First-principles data

AgF6Pu [P-31c]
functional: r2SCAN+U
mean atomic volume: 18 Å^3/atom

Al2AsP [P-4m2]
functional: DFT-r2SCAN
pressure derivative of the band gap: -22.8 meV/GPa
calculated bandgap volume deformation potential α_V: 1.89 eV
calculated rate of change of the minimum vertical gap with the natural logarithm of volume: 1.58 eV
bulk modulus B: 83.0 GPa